Calculated properties

Rb2AgRhCl6, thin (10-10)-oriented layer, thickness t ≈ 12 Å (ordered-cell indices), Na substitution at the outermost Rb sites
functional: HISS
calculated smallest direct gap: 3.669 eV

ordered W0.75Mo0.25C [#187], v_{C}^0 center (next to 3 Mo and 3 W), cell size N_atoms = 32
functional: PBEsol
electronic density of states near the Fermi level (within about 0.4 eV): 0.253 states/eV per atom

ordered Ta0.5Nb0.5P [#7], P_{i}^0 center, cell size N_atoms = 32
functional: r2SCAN
displacement d_max of the most displaced host atom: 0.319 Å

PbSn3Te4 [#65], As_{Te} center (next to 2 Pb and 4 Sn), 1 out of 16
functional: SOGGA
substitutional energy: 0.6 eV

Cu5Al2Si [#139], (100) slab, 7.5 Å thin film
functional: r²SCAN+D4
remark: doubtful: the cells may differ in a second way, such as a distortion that only some of them made, so their differences needn't come from the stated change
electronic density of states near the Fermi level (within about 0.2 eV): 0.260 states/eV per atom

4H-AgI [P63mc], sheet, 2 layers
functional: HSE06+D3
ionization energy: 6.4 eV

Cr4SnSe8 [#216]
functional: PBEsol+DMFT
largest local d moment surviving at long times in the paramagnet: 3.132 μB
maximum equal-time d-shell moment: 3.369 μB

GeSiC3 [#8], v_{C}^0 center (site 3 of 6), 30-atom simulation cell, with respect to the elemental phases
functional: LAK
remark: doubtful: it includes the strain energy of another functional's geometry
defect formation energy: -1.8 eV

AuAg5 [#123], (110) slab, 8.2 Å thin film
functional: PBEsol
γ_surf: 1.2 J/m²

ZrTaMo2S8 [#187]
functional: r²SCAN+D3(BJ)
electronic density of states near the Fermi level (within about 0.4 eV): 0.286 states/eV per atom

SrPt2InSb [#11], (010) slab, 9.0 Å thin film
functional: PET-MAD-S 1.6 (machine-learned potential)
remark: doubtful: the cells may differ in a second way, such as a distortion that only some of them made, so their differences needn't come from the stated change
γ_surf: 0.8 J/m²

zinc metagermanate [#62], Si_{Ge} center, 1 out of 8
functional: r2SCAN
substitutional energy: -2.8 eV

Rb2NaP [#194], v_{P}^0 center, 32-atom simulation cell, with respect to the elemental phases
functional: r²SCAN+D4
defect formation energy: 2.9 eV

Y2LuScO6 [#14], (010) slab, 8.2 Å thin film
functional: HISS
E_vac − E_CBM: 1.7 eV

TiRuO3 [#11], (110) slab, 10.8 Å thin film
functional: PBEsol+U
calculated smallest direct gap: 0.483 eV

MnCoPt2Ni2 [#10], (001) slab, 6.3 Å thin film
functional: HISS
magnetic moment per atom: 1.5 μ_B/atom

CrHfCN [P3m1], neutral Hf vacancy (next to 3 C and 3 N), 48-atom cell
functional: PBEsol+DMFT
largest local d moment surviving at long times in the paramagnet: 2.584 μB
maximum equal-time d-shell moment: 2.952 μB

Ca2Pd9Bi [#123], Zn_{Pd} center (site 1 of 4), 1 out of 18
functional: WC
electronic density of states near the Fermi level (within about 0.4 eV): 0.589 states/eV per atom

ordered AlP0.625Sb0.375 [#38], Ge_{P} center (site 1 of 4), 1 out of 20
functional: HSE06
substitutional energy: 2.0 eV

MoSn5 [#140], Mo_{Sn}^0 center (9-fold site), 24-atom host supercell, Mo-rich regime
functional: PBEsol
defect formation energy: 2.1 eV

Hf2Ga2Al [#127], v_{Al}^0 center, 40-atom simulation cell, with respect to the elemental phases
functional: PBEsol
defect formation energy: 2.0 eV

TlSO2F [#11]
functional: r2SCAN
mean atomic volume: 19 A^3/atom

Ti2NbPd [P4/mmm], (110) surface, 9.0 Å film
functional: r2SCAN
vacuum work function: 4.2 eV

Ag2TlAsS4 [I222]
functional: PBEsol
calculated smallest direct gap: 0.647 eV

MoVSe2Te2 [#156], Ga_{Mo} center, 1 out of 4
functional: r2SCAN
remark: doubtful
electronic density of states near the Fermi level (within about 0.4 eV): 0.352 states/eV per atom
spin polarization P close to the Fermi level: 21.75 %
net μ_spin per cell: 4.971 μB
largest atomic spin magnetic moment: 1.223 μB

BaRhZn2 [#160]
functional: PET-OMat-S (machine-learned potential)
bulk modulus B: 46 GPa

Sr2Zn4GeSi3 [#115], Al_{Si} center (4-fold site), 1 out of 12
functional: r2SCAN
cell length a: 4.294 Å
c lattice constant: 10.54 Å
doped-site bond distance d_avg, averaged over the 4 nearest neighbours: 2.620 Å
ΔV_atom/V_atom: 0.285 %

Ni2In3 [P-3m1], Ta substituting for Ni, 1 in 12
functional: MS-B86bl
electronic density of states near the Fermi level (within about 0.4 eV): 0.412 states/eV per atom

Fr2PdH6 [Fm-3m]
functional: HSE06
calculated electronic band gap: 4.4 eV

CsRbLiSb [#11]
functional: PBE0
remark: doubtful: it includes the strain energy of another functional's geometry
energy relative to the composition-weighted average of Cs2LiSb and Rb2LiSb in their Cmcm forms: -0.936 meV per atom

Ba2SrMg3O6 [#5]
functional: LDA
formation energy: -2.9 eV per atom

Pd7BiAs2 [#69]
functional: r2SCAN
electronic density of states near the Fermi level (within about 0.4 eV): 0.442 states/eV per atom